Simulation summary

Compound	Case	Functional	Remark	Result
dissociation of adsorbed SiHF2 into SiF2* and H* on Si-terminated NbSi2(10-12)	-	RPBE//rev-vdW-DF2	not checked against measurements	reaction energy (each species adsorbed separately) -0.24 eV
reaction Ir(cyclo[CH2CHCHCHCHCH])(EtCp)* → Ir(EtCp)* + cyclo[CH2CHCHCHCHCH]* on Ir(111)	-	r²SCAN+rVV10//rev-vdW-DF2	this method puts whole depositions too far uphill	reaction energy (each species adsorbed separately) -1.00 eV
dissociation of adsorbed CH3NCH into adsorbed CH3N and CH on Si-terminated C49 TiSi2(021) (lattice parameters a < c < b)	-	r²SCAN+rVV10//rev-vdW-DF2	not checked against measurements	reaction energy (each species adsorbed separately) -1.17 eV
dissociation of adsorbed MoO2NCl into adsorbed MoO2N and Cl on Mo/N-terminated β-Mo2N(001)	-	rev-vdW-DF2	this method puts whole depositions too far uphill	reaction energy (each species adsorbed separately) -0.20 eV
the reaction Ta(CH3)2Cl2* → Ta(CH3)2Cl* + Cl* on N-terminated ε-TaN(10-11)	-	optB88-vdW//rev-vdW-DF2	this method puts whole depositions too far uphill	reaction energy (each species adsorbed separately) -0.80 eV
dissociation of adsorbed CH3N(CH2)NH2 into adsorbed CH3N(CH)NH2 and H on Ru(0001)	-	RPBE//rev-vdW-DF2	not checked against measurements	reaction energy (each species adsorbed separately) -0.09 eV
hydroxylated m-ZrO2(-111) with 4.5 bridging OH/nm²	reaction O-H* + HfCl4 → O-HfCl3* + HCl at a full inhibitor layer of acetylacetone (enol) (bound by Hacac + OH* → C5H7O2* + H2O; 3.0 per nm²), lateral cell area: 1.33 nm²	r²SCAN+rVV10	not checked against measurements	reaction energy (from the separated reactants to the separated products) -0.98 eV
BHN(CH3)2(ads) → N(CH3)2(ads) + BH(ads) on Mo(110)	-	optB88-vdW//rev-vdW-DF2	not checked against measurements	reaction energy (each species adsorbed separately) 0.44 eV
otherwise H-passivated 4H-SiC(000-1) surface with bilayer-high steps	reaction SiH3Cl(g) → SiH3* + Cl* (dissociative adsorption) at two neighbouring atoms of a step's edge (bare Si and bare Si), 2.62 nm² slab cell	ωB97M-V//r²SCAN+rVV10	not checked against measurements; a structure isn't fully relaxed; its electronic state is in doubt	reaction energy (from the separated reactants to the product) -3.61 eV
biaxially strained H-covered Si(001)-(2×1), ε = −3.0%	reaction H* + H* → H2(g) (recombinative desorption) at neighbouring atoms of two dimers in one row (Si-H and Si-H), 2.22 nm² slab cell	r²SCAN+rVV10	not checked against measurements	reaction energy (to the separated products) 2.35 eV; reaction energy (to the adsorbed products, before desorption) 2.31 eV; desorption energy of the gaseous product 0.04 eV
non-crystalline SiBCN with 8 atom % H (represented by Si28B24N54C8H10)	reaction Si-C + H2O → Si-OH + H-C of one molecule with one Si-C bond, at one 1.97 Å bond picked for a low product, with the attacked Si bonded to 3 N and 1 C, and the leaving C to 4 Si at angles of 94°, 115° and 116° to the bond	rev-vdW-DF2 on r²SCAN+rVV10 geometries	the same calculation in r2SCAN+rVV10 missed its lab check on reaction energies; the glass is a bond-switching model; other bonds change too; this glass's gap and easiest reactions may be those of defects; the molecule splits at another bond first	reaction energy (from the free gas and the empty glass, negative if favourable) -1.38 eV
the reaction Al(C2H5)* → Al* + C2H5* on Al-terminated RuAl(100)	-	RPBE//rev-vdW-DF2	this method puts whole depositions too far uphill	reaction energy (each species adsorbed separately) -0.33 eV
SiH* dissociation to H* and Si* on the Rh(211) surface	-	RPBE//rev-vdW-DF2	not checked against measurements	reaction energy (each species adsorbed separately) -0.31 eV
β-Si3N4(0001) with mixed OH/NH termination (6.0 and 6.0 groups per nm², respectively)	reaction Ru(tmm)(CO)3 → Ru(tmm)(CO)2* + CO (Ru(tmm)(CO)3 = tricarbonyl(trimethylenemethane)ruthenium) at a full inhibitor layer of (dimethylamino)trimethylsilane (bound by SiMe3(NMe2) + H* → SiC3H9* + C2H7N; 2.0 per nm²), lateral cell area: 1.50 nm²	ωB97M-V//r²SCAN+rVV10	not checked against measurements; the slab has a lower form	reaction energy (from the separated reactants to the adsorbed products) 1.65 eV; reaction energy (from the separated reactants to the separated products) 1.66 eV
non-crystalline SiO2 with 4.1 surface OH groups per square nanometer	reaction O-H* + RuO4 → O-RuO3(OH)* at a full inhibitor layer of trimethoxy(propyl)silane (bound by Si(nPr)(OMe)3 + H* → SiC5H13O2* + CH4O; 2.8 per nm²), lateral cell area: 1.45 nm²	rev-vdW-DF2//r²SCAN+rVV10	not checked against measurements; one patch of a glass that a learned potential made; the slab has a lower form	reaction energy (from the separated reactants to the adsorbed products) 1.49 eV
dissociation of adsorbed W(CH3)3 into adsorbed W(CH3)2 and CH3 on the Si-terminated (112) surface of tetragonal WSi2	-	rev-vdW-DF2	this method puts whole depositions too far uphill	reaction energy (each species adsorbed separately) -1.95 eV
reaction (CH3)3CN* + O* → CH3C(CH2)(CH3)N* + OH* on the W(110) surface	-	rev-vdW-DF2	not checked against measurements	reaction energy (each species adsorbed separately) 0.97 eV
bare Co(0001)	reaction HfCl4 → HfCl4* (between the inhibitors) at a full inhibitor layer of (dimethylamino)trimethylsilane (bound by SiMe3(NMe2) → SiC5H14N* + ½ H2; 2.0 per nm²), 1.47 nm² cell	rev-vdW-DF2//r²SCAN+rVV10	not checked against measurements; the inhibitors move aside, over an unknown barrier	reaction energy (from the separated reactants to the adsorbed products) -1.76 eV
splitting of surface-bound TaI into adsorbed tantalum and iodine atoms on Al-terminated Al3Ta(110)	-	optB88-vdW//rev-vdW-DF2	this method puts whole depositions too far uphill	reaction energy (each species adsorbed separately) 0.66 eV
the reaction CH3O* → HCHO* + H* on Si-terminated Mo3Si(110)	-	optB88-vdW//rev-vdW-DF2	not checked against measurements	reaction energy (each species adsorbed separately) 0.83 eV
bare TiN(100)	reaction ZnEt2 → C4H9Zn* + H* (by C-H scission, with the H going to the surface's N; ZnEt2 = diethylzinc), 1.16 nm² cell	rev-vdW-DF2//r²SCAN+rVV10	not checked against measurements; the product is barely a minimum	reaction energy (from the separated reactants to the adsorbed products) 0.43 eV
Al(CH3CH(CH2)CH3)F2* → Al(CH3CH(CH2)CH3)F* + F* on the Al/Ni-terminated NiAl(110) surface	-	RPBE//rev-vdW-DF2	this method puts whole depositions too far uphill	reaction energy (each species adsorbed separately) 0.63 eV
reaction Ni(EtCp)2* + O* → Ni(cyclo[C(CHCH3)CHCHCHCH])(EtCp)* + OH* on Ni(111)	-	optB88-vdW//rev-vdW-DF2	this method puts whole depositions too far uphill	reaction energy (each species adsorbed separately) -1.31 eV
phosphosilicate glass with one P to eight Si (modelled as Si32P4O74)	reaction P-O + H2 → P-H + H-O of one molecule with one P-O bond, at one 1.57 Å bond picked as typical, with the attacked P bonded to 4 O, and the leaving O to 1 P and 1 Si at an angle of 153° to the bond	rev-vdW-DF2 on r²SCAN+rVV10 geometries	the same calculation in r2SCAN+rVV10 missed its lab check on reaction energies; the glass is a bond-switching model	reaction energy (from the free gas and the empty glass, negative if favourable) 0.39 eV
surface reaction cyclo[CH2CH2CH2CH2CH2CH2CHCH](ads) → cyclo[CH2CH2CH2CHCH2CH2CHCH](ads) + H(ads) on IrSi(011) (Si termination, b < a < c setting)	-	RPBE//rev-vdW-DF2	not checked against measurements	reaction energy (each species adsorbed separately) 0.22 eV
otherwise clean germanium(001)-2×1, strained by +1.5% in-plane	reaction SiH2* → SiH* + H* (decomposition of an adsorbed fragment; the group's H moves to a surface Ge atom that is bonded to its site) bridging neighbouring atoms of two dimers in one row (Ge and Ge), 2.64 nm² slab cell	rev-vdW-DF2//r²SCAN+rVV10	not checked against measurements	reaction energy (to the product, at the best site found) -0.46 eV
reaction MoO2Cl2* + SiCl3* → MoO2Cl* + SiCl4* on Si-terminated hexagonal MoSi2(10-11)	-	r²SCAN+rVV10//rev-vdW-DF2	this method puts whole depositions too far uphill	reaction energy (each species adsorbed separately) 0.34 eV
fluorinated α-Al2O3(0001) with 15.3 F/nm²	ligand transfer F* + Hhfac → hfac* + HF, which hands hfac to a top Al atom (originally bonded to 3 O and 3 F), lateral cell area of 1.37 nm²	r²SCAN+rVV10	not checked against measurements; the ligand ends on another atom	reaction energy (from the separated reactants to the separated products) 1.83 eV
clean Cu(111) surface	reaction HfCp(NMe2)3 → C11H22HfN3* + H* (by C-H scission; HfCp(NMe2)3 = (cyclopentadienyl)tris(dimethylamido)hafnium) at a full inhibitor layer of aniline (bound by aniline → C6H6N* + ½ H2; 5.4 per nm²), less one molecule per cell,, lateral cell area: 1.48 nm²	rev-vdW-DF2//r²SCAN+rVV10	not checked against measurements; a product has no bond to the surface, and might desorb	reaction energy (from the separated reactants to the adsorbed products) 0.31 eV
CH3CH* → CH3* + CH* on Al-terminated θ-CuAl2(001)	-	r²SCAN+rVV10//rev-vdW-DF2	not checked against measurements	reaction energy (each species adsorbed separately) -0.02 eV
non-crystalline TiO2 with 4.1 surface OH groups per square nanometer	reaction O-H* + Hf(NMe2)4 → O-Hf(NMe2)3* + HNMe2 (Hf(NMe2)4 = tetrakis(dimethylamido)hafnium) at a full inhibitor layer of pyridine (bound by pyridine + H* → C5H6N*; 1.4 per nm²), lateral cell area: 1.46 nm²	optB88-vdW//r²SCAN+rVV10	not checked against measurements; includes a rearrangement of the surface; one patch of a glass that a learned potential made; the reference layer relaxed to a lower form	reaction energy (from the separated reactants to the adsorbed products) -2.45 eV; reaction energy (from the separated reactants to the separated products) -1.61 eV
AlN(0001) with three NH2 and one NH3 per four surface Al atoms	reaction N-H* + Hf(MeCp)2Me2 → N-Hf(MeCp)2Me* + CH4 (with that N pulled off the surface in the product's settled form, so that the unit has no bond to the surface; Hf(MeCp)2Me2 = dimethylbis(methylcyclopentadienyl)hafnium), lateral cell area: 1.00 nm²	rev-vdW-DF2//r²SCAN+rVV10	not checked against measurements; a product has no bond to the surface, and might desorb; the polar slab has an unscreened field	reaction energy (from the separated reactants to the adsorbed products) -0.06 eV; reaction energy (from the separated reactants to the separated products) 0.17 eV; reaction energy (from the separated reactants to the separated products, with the surface annealed) -0.09 eV; desorption energy of the gaseous product 0.23 eV